| compound | system | method | remark | result |
|---|---|---|---|---|
| interstitial H in the subsurface of Si-terminated tetragonal WSi2(112) | 1.2 hydrogen atoms per nm², in the most stable of the sites lying up to 2.15 Å under the surface | r²SCAN+rVV10 on rescaled rev-vdW-DF2 geometries | the same calculation in rev-vdW-DF2 missed its lab check on pure metals | reaction energy ΔE for 1/2 H2(g) → absorbed H (ΔE < 0 exothermic) 0.68 eV; energy referenced to hydrogen adsorbed on the surface 1.43 eV |
| chlorine-covered germanium (001) 2×1 surface | reaction SiH3(g) + Cl* → SiH3Cl(g) (abstraction by a radical) at a surface Ge atom, lateral cell area of 2.56 nm² | r²SCAN+rVV10 | - | zero-point energy correction to the reaction energy from the separated reactants to the separated products 0.10 eV |
| Al(N(CH3)2)3 adsorbed on Al/Rh-terminated RhAl(110) | - | RPBE//rev-vdW-DF2 | the same calculation in rev-vdW-DF2 missed its lab check on binding energies | harmonic-oscillator adsorption free energy at 10 Pa, 200 °C 0.65 eV; harmonic-oscillator adsorption free energy at 10 Pa, 300 °C 0.95 eV; harmonic-oscillator adsorption free energy at 10 Pa, 400 °C 1.25 eV |
| dissociative electron attachment to gas-phase CF3I yielding F⁻ and CF2I | - | CCSD(T)//ωB97X-D3(BJ) | not checked against measurements | thermodynamic energy threshold E_thr at 0 K 1.78 eV |
| gas-phase reaction Ti(NMe2)4(SMe2) → Ti(NMe2)4 + Me2S | - | r²SCAN-D4//PBE0-D3(BJ) | not checked against measurements; a ligand is only loosely held | reaction enthalpy for bond cleavage at 298 K 16.2 kJ mol⁻¹ |
| In- and Ta-codoped o-Hf0.5Zr0.5O2 (Pca2₁), In at 3.12% and Ta at 3.12% of the cation sublattice | zero pressure, single Hf15Zr15InTaO64 SQS realization, uniform (no nucleation or domain walls) switching via Pbcm with through-plane O displacement past the cations | r²SCAN+rVV10 | - | volume per cation site (TS) 32.64 Å3; calculated E_gap (at the transition state) 4.30 eV |
| CH3C(CH2)(CH3)NH2(ads) on TiN(100) with N/Ti termination | - | rev-vdW-DF2 | this method missed its lab check | E_f [CH4(g)/NH3(g)/H2(g) reference] 2.18 eV |
| LaF3(0001) | ligand transfer F* + SiBr4 → Br* + SiFBr3, which hands Br to a top La atom (originally bonded to 9 F), A = 1.33 nm² per surface cell | r²SCAN+rVV10 | this method missed its lab check on barriers | activation energy Ea, referenced to the adsorbed state 0.31 eV; transition-state energy relative to the separated reactants -0.36 eV; reverse barrier from the adsorbed products 1.09 eV; overall energy barrier, desorption included (largest energy rise from any state to any later state) 0.67 eV |
| clean Si(001)-(2×1) | reaction SiH3Cl(g) → SiH2Cl* + H* (dissociative adsorption) at the two atoms of one dimer (bare Si and bare Si), lateral cell area of 2.36 nm² | transition-state theory on r²SCAN+rVV10 | this method missed its lab check on barriers | log10 of the reaction rate per free site in s⁻¹ from the gas at 1 Torr and 400 °C 4.0; log10 of the reaction rate per free site in s⁻¹ from the gas at 1 Torr and 600 °C 3.5; log10 of the reaction rate per free site in s⁻¹ from the gas at 1 Torr and 800 °C 3.3; log10 of the reaction rate per free site in s⁻¹ from the gas at 1 Torr and 1000 °C 3.1; log10 of the surface reaction rate constant in s⁻¹, starting from the adsorbed state, at 400 °C 11.5; log10 of the surface reaction rate constant in s⁻¹, starting from the adsorbed state, at 600 °C 11.7 |
| polar orthorhombic (Pca2_1) Hf0.5Zr0.5O2, Y on 12.5% of cation sites, Ge on 6.25% of cation sites, compensating O vacancies on 3.12% of O sites | mechanically free, single Hf13Zr13Y4Ge2O62 SQS, monodomain, long axis as 1, polarization as 3, sign of P taken from the fluorite reference | LDA | not checked against measurements | C11 335 GPa; C22 377 GPa; C33 342 GPa; C23 123 GPa; C13 104 GPa; C12 137 GPa |
| the reaction SiH2OC(CF3)(CHC(CF3)(O))* → SiHOC(CF3)(CHC(CF3)(O))* + H* on Cu(111) | - | rev-vdW-DF2 | - | Si-H bond length in the transition state (breaking bond) 2.12 Å; magnitude of the imaginary vibrational wavenumber at the saddle point, slab kept rigid 590 cm-1; Bader charge on the adsorbate in the transition state (net) -0.78 e; ΔZPE‡ (forward) -0.12 eV |
| third intermediate in the aqueous cleavage of the Ge-O bond of Ge(OH)3-OGeH3 (a cluster model of GeO2) by H2O2 (keeping its O-O bond) | 3 further explicit waters, etchant at 1 mol/L, associative path; at this point: adduct | ωB97M-V/SMD//B3LYP-D4 | - | WBI of the Ge–O bond to the leaving group 0.42; IAO net charge q(Ge) of the central atom 1.72 e; IAO charge on the leaving O -0.78 e |
| an N dangling bond (backed by three Ga) near the interface of SiO2 on the polar faces of GaN | 1.0 Å into the GaN from interface 2, the N face, (000-1), of GaN against SiO2, total charge 0, reaction: N• + H2 → N-H + H | r²SCAN+rVV10 | one path at one site in one model; the products have a lower arrangement; not checked against measurements | ΔEFS vs. DB⁰ + H2(g) 0.06 eV |
| gas-phase dissociative electron attachment e⁻ + Mg(NH2)(OtBu) → Mg(OtBu)⁻ + NH2 | - | r²SCAN-D4//ωB97X-D3(BJ) | not checked against measurements | thermodynamic energy threshold E_thr at 0 K 2.15 eV |
| a-SiO2 with a surface OH coverage of 4.1 per nm² | reaction O-[C4H12NSi]* + HfCp2Me2 → O-Hf(C5H5)2Me* + [C4H12NSi]Me (HfCp2Me2 = bis(cyclopentadienyl)dimethylhafnium) at a full inhibitor layer of bis(dimethylamino)dimethylsilane (bound by SiMe2(NMe2)2 + H* → SiC4H12N* + C2H7N; 2.1 per nm²), less one molecule per cell,, surface cell area 1.45 nm², p = 10 Pa | transition-state theory on ωB97M-V//r²SCAN+rVV10 | not checked against measurements; a higher saddle may lie on the way; from a constrained structure, not a true saddle; one patch of a glass that a learned potential made; the reference layer relaxed to a lower form; the slab has a lower form; with estimated vibrations | common logarithm of the forward reaction rate coefficient (per second, from the adsorbed state) at 250 °C -16.7 |
| reaction Ir(CH2CHCHCH2)Cp(g) + 7/2 H2(g) → Ir(s) + 9/2 C2H4(g) | - | r²SCAN+rVV10//rev-vdW-DF2 | this method missed its lab check, putting depositions too far uphill | electronic reaction energy ΔEr -0.88 eV; free energy of reaction, ΔGr, at 200 °C and a partial pressure of 1 bar for each gas -1.12 eV; free energy of reaction, ΔGr, at 300 °C and a partial pressure of 1 bar for each gas -1.26 eV; free energy of reaction, ΔGr, at 400 °C and a partial pressure of 1 bar for each gas -1.39 eV |